Simulation summary

formula & symmetry & system & method & remark & result \\
\hline
out-diffusion of fluorine at the stepped (211) surface of rhodium & - & θ_F = 5.6 nm⁻² (4 atoms/cell), least-bound atom, IS: lowest minimum at depth 2.15–4.3 Å, FS: lowest subsurface minimum at depth ≤ 2.15 Å, rest of the adlayer still adsorbed & RPBE on rescaled rev-vdW-DF2 geometries & not checked against measurements; the saddle leads to a state with a displaced host atom; not the effective barrier, as the route passes a lower minimum that would trap the atom & energy of the saddle point relative to the starting site (without zero-point energy) 0.22 eV \\
gas-phase protolysis SiH(N(CH3)2)3 + PH3 → CH3N(CH3)SiH(PH2)N(CH3)CH3 + HN(CH3)2 & - & - & r²SCAN-D4//ωB97X-D3(BJ) & the same calculation in ωB97M-V missed its lab check on activation energies & activation enthalpy at 298 K (from separated reactants, singlet path) 130.9 kJ/mol \\
bare Mo(110) & - & band of the Si-C stretch of CH3 bonded to Si (one mode per cell) at the reacting site before the step F* + SiMe3* → SiMe3F (earlier: SiMe3F dissociates at its bond to F), 1.1 nm² cell & DFT-PBEsol & such values missed their lab check in r2SCAN+rVV10 & harmonic wavenumber 652 cm-1 \\
amorphous indium gallium oxide with an atomic In:Ga ratio of 1:2 & - & H atom (neighbours Ga at 1.62 Å (which has 4 O), Ga at 1.93 Å (5 O); nearest O at 2.44 and 2.59 Å) at an O vacancy holding one H (charge 0; as H on metal; the missing O was bonded to 3 Ga; nearest metals Ga at 1.6 Å, Ga at 2.2 Å, Ga at 2.6 Å, Ga at 2.8 Å and Ga at 3.1 Å) & HSE06 on r²SCAN geometries & not checked against measurements; a learned potential made the glass; this form is never the stable one in HSE06 & isotropic ¹H hyperfine coupling 21.5 MHz; principal ¹H hyperfine value (smallest in size) 20.4 MHz; principal ¹H hyperfine value (middle in size) 20.7 MHz; principal ¹H hyperfine value (largest in size) 23.3 MHz \\
amorphous gallium zinc oxide with an atomic Ga:Zn ratio of 1:1 & - & O atom (bonded to 2 Ga and 2 Zn; 3.50 Å from the defect) at an O vacancy holding two H (charge +2; as one H on metal and a hydroxyl; the missing O was bonded to 2 Ga and 1 Zn; nearest metals Ga at 1.7 Å, Ga at 1.9 Å, Zn at 2.3 Å, Zn at 2.7 Å and Ga at 3.4 Å) & DFT (r2SCAN) & not checked against measurements; a learned potential made the glass; without the cell's charged background, about 0.2 eV higher per unit of positive charge; with the core hole its sign may differ & initial-state O 1s binding-energy shift (relative to its element's mean in the defect-free film) -0.41 eV; initial-state O 1s binding-energy shift (relative to the same atom without the defect) 0.44 eV \\
W replacing Ga near the interface of an amorphous Al$_2$O$_3$ layer on amorphous InGa$_3$Zn$_2$O$_8$ & - & 4-coordinated site (all O) in amorphous InGa$_3$Zn$_2$O$_8$, 0.6 Å away from interface 1 & TASK & one site in one model; one charge is only metastable; the glass itself may hold the carrier; includes a wider rearrangement of the stack; a lower state of another sort isn't counted; not converged with the cell's size & transition level above valence band of amorphous InGa3Zn2O8 (+3/+2) 2.73 eV \\
α-quartz GeO$_2$ & - & Al-Si pair (Al$_\text{Ge}$–Si$_\text{Ge}$), charge 0, spin 1/2, about C1 symmetry, nucleus: O with 1 Al at 1.72 Å and 1 Ge at 1.72 Å, 2.68 Å from the atom with the most spin & r²SCAN on HSE06 geometries & HSE06, which gave the structure, may spread the hole too far; in a test radical the isotropic part was over 25% off the all-electron value & isotropic ¹⁷O hyperfine coupling a -22.4 MHz; axial ¹⁷O hyperfine coupling b (A∥ = a + 2b) -27.7 MHz \\
hydroxylated anatase TiO2(001), with 4.7 terminal OH per nm² & - & reaction OH* + MeSO3H → O3SMe* + H2O (surface group's replacement), 1.28 nm² cell & HSE06-D3(BJ)//r²SCAN+rVV10 & not checked against measurements; a higher saddle may lie on the way; the saddle covers only a later part of the step & activation barrier (from the start of the path) 0.19 eV; transition-state energy (relative to the separated reactants) -1.16 eV; overall barrier (largest rise from any state to a later one, desorption included) 0.81 eV \\
cubic AlAs & F$\bar{4}$3m & uniaxial strain ε$_{zz}$, z ⊥ (100), ε$_{xx}$ = ε$_{yy}$ = ε$_{xy}$ = 0 & DFT (r2SCAN) & not checked against measurements & ideal strength in uniaxial strain (first peak of the true stress) 24.8 GPa; engineering tensile strain at the peak stress 36 %; ratio of the ideal strength to the longitudinal modulus 0.212 \\
monoclinic HfO2 & P21/c & Si on Hf's site next to interstitial Cu, charge +2, spin 1/2, about C1 symmetry, nucleus: Hf with 7 O at 2.08 to 2.21 Å and 1 Cu at 2.74 Å, 2.74 Å from the atom with the most spin & r²SCAN on HSE06 geometries & - & net spin on the atom (in its Voronoi cell) -0.005 electrons \\
O vacancy with added N near the interface of orthorhombic HfO$_2$(100) on amorphous SiO$_2$ & - & 0.7 Å from interface 1, on the orthorhombic HfO$_2$ side & HISS & one site in one model; the defect moves or rebonds away from this site; includes a wider rearrangement of the stack; the same calculation in HSE06 missed its lab check & transition level above valence band of orthorhombic HfO2 (+3/+2) 2.75 eV \\
a single Nb adatom on monolayer MoSe2 & - & unreacted with the surface & rev-vdW-DF2 & the same calculation in r2SCAN+rVV10 missed its lab check; the program warned about an electronic state & binding energy against the free atom (positive if bound) 2.45 eV \\
3R-MoS$_2$ & - & Rh-for-Mo substitution (Rh$_\text{Mo}$) & r²SCAN+rVV10 with HSE06 band edges & such peaks were too low in GaN & emission peak if radiative (hole capture at charge -1) 0.65 eV \\
gas-phase dissociative ionization e⁻ + S(OH)(OtBu) → S(OH)⁺ + OtBu + 2 e⁻ & - & - & CCSD(T)//ωB97X-D3(BJ) & not checked against measurements & thermochemical threshold energy at 0 K 12.31 eV \\
the aqueous cleavage of the Sn-O bond of Sn(OH)3-OSn(OH)3 (a cluster model of SnO2) by HF2⁻ with NH4⁺ & - & 3 further explicit waters, etchant at 1 mol/L, its parts already together, a path on which the metal first binds the new group & ωB97M-V/C-PCM//B3LYP-D4 & this method missed its lab check; the metal has fewer neighbors than in many solids, so may react far more easily than its film; the metal may hold too few waters; ωB97M-V's barriers on metals are below measured ones; forms with a further bridge, which can be much lower, were left out & Gibbs energy barrier at 25 °C (largest rise from the reactants or any minimum reached first) 49.0 kJ/mol; log10 of the Eyring rate per bond in s⁻¹ (25 °C, 1 mol/L of preassociated etchant) 4.2 \\
otherwise clean Si(001)-2×1 with one P atom in the nearest like top site not bonded to the site & - & reaction SiH2Cl* → SiHCl* + H* (decomposition of an adsorbed fragment; the group's H moves to a surface Si atom that is three or more bonds from its site, and its Si atom bonds to a surface Si atom that is two bonds from its site) at the two atoms of one dimer (Si-SiH2Cl and Si-Cl), 2.36 nm² slab cell & transition-state theory on r²SCAN+rVV10 & this method missed its lab check on barriers; a bare dimer is flat rather than buckled in some state; a lower path may exist; its electronic state is in doubt; the reference surface relaxed to a lower form & log10 of the rate constant of crossing the barrier in s⁻¹ (400 °C) 5.8; log10 of the rate constant of crossing the barrier in s⁻¹ (600 °C) 7.4; log10 of the rate constant of crossing the barrier in s⁻¹ (800 °C) 8.4; log10 of the rate constant of crossing the barrier in s⁻¹ (1000 °C) 9.1 \\